1. single oxygen atom on the (111) face of aluminum: RPBE (remark: not checked against measurements) adsorption energy relative to the free atom (negative = bound) -6.929 eV